Calculated properties

DFT (PBEsol) run on copper (Cu) in Fm-3m, atomic B_ads on the (111) face, unreconstructed, with the B step (close-packed, with a triangular microfacet), on the vicinal (332) surface with terraces 11.7 Å wide, one B per 7.6 Å of step, with B at the step, in an fcc hollow, bonded to 1 Cu of the terrace and 2 Cu of the step's edge (remark: not checked against measurements; on a coarse k-mesh; may be a saddle) finished: energy above its best site at the step = 0.97 eV